formula & symmetry & system & theory & remark & result \\
\hline
amorphous In-Ga-Zn-O (In:Ga:Zn = 1:2:1) & - & Ga atom (bonded to 5 O; 2.93 Å from the defect) at interstitial H (charge -1; as a hydroxyl; nearest metals Ga at 2.5 Å, Ga at 2.6 Å, Ga at 2.6 Å, Ga at 2.6 Å and In at 2.6 Å) & HSE06 on r2SCAN geometries & such values missed their lab check; a learned potential made the glass; metals trap two of the electrons, and in HSE06 such forms are almost never as stable as charge +1 & quadrupole coupling C_Q of ⁷¹Ga -10.7 MHz \\
Al & Fm-3m, #225 & isotropic in-plane tensile strain, (110) orientation, out-of-plane lattice spacing optimized & RPBE & not checked against measurements; in r2SCAN an instability sets in before the peak & ideal biaxial strength (first peak of the true stress) 10.7 GPa; engineering biaxial strain at the peak stress 20 % \\
N on O's site in amorphous In-Zn oxide (In:Zn = 1:2) & - & at an O site originally bonded to Zn at 1.92 Å, Zn at 1.99 Å, Zn at 2.06 Å, In at 2.28 Å, Fermi level at the conduction band minimum, against ½N2 and ½O2 & HSE06 (relaxed in HSE06) & a learned potential made the glass; not checked against measurements, and a related check on crystals missed; one site in one model & formation energy (charge +1) 4.37 eV; formation energy (charge 0) 4.34 eV; formation energy (charge -1) 3.93 eV \\
β-Si3N4 & P63/m & B on Si's site next to P on Si's site, charge +1, spin 1/2, about C1 symmetry, nucleus: N with 1 B at 1.71 Å and 2 Si at 1.82 Å, with the most spin & DD-PBE0 on HSE06 geometries & - & isotropic ¹⁴N hyperfine coupling a 31.3 MHz; axial ¹⁴N hyperfine coupling b (A∥ = a + 2b) 36.5 MHz; quadrupole coupling eQVzz/h of ¹⁴N 3.24 MHz; net spin on the atom (in its Voronoi cell) 0.733 electrons \\
fcc Cu(111) / bcc Mo(110) junction & - & written bottom/top, 10:8 surface unit cells matched, mismatch strain up to 0.9%, each crystal twisted by 6° from the previous one (close-packed rows) & RPBE & the same calculation in r2SCAN missed its lab check; an idealized interface & work of adhesion (between the lower Cu and the upper Mo) 2.85 J/m² \\
AlHI2(ads) → AlI2(ads) + H(ads) on Al-terminated γ-TiAl(110) & - & - & RPBE//rev-vdW-DF2 & - & activation barrier from the adsorbed reactant 0.23 eV; energy of the transition state relative to the gas-phase reactant -1.31 eV \\
wurtzite AlN with Mg on 12.5% of the cation sites and Zr on 12.5% of the cation sites & - & stress-free, one quasi-random Al36Mg6Zr6N48 cell, single domain & DFT (LDA) & the same calculation in r2SCAN+rVV10 missed its lab check & piezoelectric constant d33 19.0 pm/V; piezoelectric constant d31 -6.8 pm/V; piezoelectric constant d15 -3.1 pm/V; piezoelectric constant d33,f of a clamped film (along c) 11.61 pm/V \\
AlCo & Pm-3m, #221 & free-standing (110) nanofilm (thickness 1.2 nm), 6-atomic-layer slab, ordered F adsorption on the top side at a coverage of 8.9 × 10¹⁴ atoms/cm² & RPBE on rescaled PBEsol geometries & - & density of states at the Fermi level (per atom of the conductor) 0.501 states/(eV atom) \\
CH4 adsorbed at the bare (110) facet of RuAl & - & not dissociated, surface concentration 1.00E14 cm-2 & r2SCAN+rVV10 & this method missed its lab check & adsorption energy (negative if bound) -0.26 eV \\
clean p(2×2)-reconstructed Ge(100) surface with asymmetric (buckled) dimers after uptake of 3.1 HF/nm² & - & reaction HF(g) → HF(surface, split or whole), 1.28 nm² surface cell & rev-vdW-DF2//r2SCAN+rVV10 & r2SCAN+rVV10 missed its lab check on metals & mean reaction energy (from zero up to this coverage) -1.27 eV; mean reaction energy (from 1.6 per nm² up to this coverage) -1.26 eV \\
Mo(NH2)(CO)3* dissociation to Mo(NH2)(CO)2* + CO* on β-Mo2N(001) (Mo/N termination) & - & - & harmonic transition-state theory on RPBE//rev-vdW-DF2 & the surface itself rearranges & log10 of the backward rate constant in s⁻¹ (300 °C, per site at unit coverages) 2.5 \\
the gas-phase reaction HfCp2Cl2 + SiH(OSiH3)3 → HfHCp2Cl + SiCl(OSiH3)3 & - & second reactant: a molecular model of a hydride; surface modeled: silica & PW6B95-D3(BJ)//ωB97X-D3(BJ) & not checked against measurements; part of the path wasn't followed, so the barrier may be higher & transition-state enthalpy at 298 K (relative to the separated reactants, singlet path) 75.1 kJ/mol \\
gaseous PtOBr⁻ & - & triplet, anion of: bromooxoplatinum & B2GP-PLYP-D3(BJ)//ωB97X-D3(BJ) & the singlet is spin-contaminated, so the true gap is probably about twice this & electronic energy of the singlet relative to the triplet 0.29 eV \\
regular Si-Si bond near the interface of SiO2 on relaxed Si0.25Ge0.75(001) & - & 0.7 Å into the Si0.25Ge0.75 from interface 2, total charge 0, reaction: Si-Si + H2 → Si-H + H-Si & RPBE & one path at one site in one model; not checked against measurements & reaction energy (final less initial state) -0.35 eV \\
SiH4 on OH/H-terminated GaAs(110), one OH per top Ga and one H per top As & - & not dissociated, surface concentration 0.74E14 cm-2 & ωB97M-V//r2SCAN+rVV10 & not checked against measurements; the surface is metastable, as it has a lower form & adsorption energy (negative if bound) -0.27 eV \\
α-cristobalite SiO2(101) surface with 4.9 single silanol groups per nm² & - & band of the skeletal bend at N bonded to two C and Hf (mixed with the Hf-N stretch of N bonded to two C and Hf; rock of CH3 bonded to N; one mode per cell) at the reacting site before the step O-Hf(C5H5)(NMe2)2* → O-HfH(C5H5)(NMe2)* + MeN=CH2 (earlier: HfCp(NMe2)3 binds at O-H and loses NMe2 as HNMe2), cell area 1.6 nm² & r2SCAN+rVV10 & - & share of the named motion in the band 36 % \\
an O vacancy near the interface of amorphous Al2O3 on bixbyite In2O3(001) & - & 5.2 Å into the amorphous Al2O3 from interface 1, total charge +2, reaction: H in the O vacancy + H on a nearby anion → the vacancy + H2 & DFT-HSE06 & one path at one site in one model; not checked against measurements & forward barrier 0.68 eV; reverse barrier 0.31 eV; reaction energy (final less initial state) 0.37 eV \\
gaseous SiCl3(OSiH3) & - & - & PBE0-D3(BJ) & - & Si-Cl distance (centre to ligand) 2.029 Å; Si-O distance (centre to ligand) 1.598 Å; intrinsic atomic orbital charge on the central Si 1.33 e; Bader charge on the central Si 3.07 e \\
InGaZnO4 (amorphous, low density, 5.53 g/cm³) & - & O atom (bonded to 1 In, 1 Ga and 2 Zn; 3.74 Å from the defect) at interstitial H (charge -1; as H on metal; nearest metals Zn at 1.7 Å, Ga at 1.8 Å, Zn at 2.2 Å, Ga at 2.9 Å and Ga at 3.1 Å) & DFT-r2SCAN & not checked against measurements; a learned potential made the glass; usually not the lowest form at this charge; without the cell's charged background, about 0.2 eV higher per unit of positive charge; with the core hole its sign may differ & initial-state O 1s binding-energy shift (relative to its element's mean in the defect-free film) 0.00 eV; initial-state O 1s binding-energy shift (relative to the same atom without the defect) -0.15 eV \\
yttrium-doped wurtzite Zn0.67Mg0.33O (8.33% of the cation sites) with 4.17% compensating cation vacancies & - & fully relaxed, single Zn26Mg16Y4O48 SQS & DFT-PBEsol & not checked against measurements & static permittivity perpendicular to c (at fixed strain) 9.20; static permittivity along c (at fixed strain) 11.27 \\
ordered Hf0.5Zr0.5O2 & Pc, #7 & N in an interstitial position (N_i), polar orthorhombic phase, Hf and Zr in alternate (001) planes, charge +2, spin 1/2, about C1 symmetry, nucleus: N with 2 O at 1.31 to 1.37 Å, 1 Zr at 2.16 Å and 1 Hf at 2.37 Å, part of the defect and with the most spin & r2SCAN on HSE06 geometries & - & quadrupole coupling eQVzz/h of ¹⁴N 4.90 MHz; net spin on the atom (in its Voronoi cell) 0.562 electrons \\
a single Cu adatom on bare monoclinic HfO2(-111) & - & unreacted with the surface & r2SCAN+rVV10 & this method missed its lab check & binding energy against the free atom (positive if bound) 1.67 eV \\
Si(100)-(2×1) passivated with one H per dimer atom (two per dimer) & - & etch step (*Si)2(*SiH)SiH + CF2(g) → (*Si)(*SiH)SiH-CF2-*Si (CF2 inserting into the Si-Si back bond), 1.18 nm² surface cell & r2SCAN+rVV10 & this method missed its lab check on barriers & activation barrier (from the adsorbed state) 0.16 eV; transition-state energy (relative to the separated reactants) -0.03 eV; reverse barrier 1.76 eV; overall barrier (largest rise from any state to a later one) 0.16 eV \\
amorphous In-Ga-Zn-O (In:Ga:Zn = 3:2:1) & - & In atom (neighbours O at 2.07, 2.13, 2.26 and 2.29 Å; nearest metal Zn at 2.93 Å; 1.61 Å from the defect) with the most spin in its sphere at an O vacancy (charge +1; the missing O was bonded to 3 In and 1 Ga; nearest metals In at 1.6 Å, Ga at 2.0 Å, In at 2.5 Å, In at 2.7 Å and Zn at 3.3 Å) & DFT-r2SCAN & a learned potential made the glass; it may ionize in a larger cell; this form is never the stable one in HSE06 & net s spin on the atom (in its PAW sphere) 0.087 electrons; net p spin on the atom (in its PAW sphere) 0.022 electrons; net d spin on the atom (in its PAW sphere) 0.000 electrons \\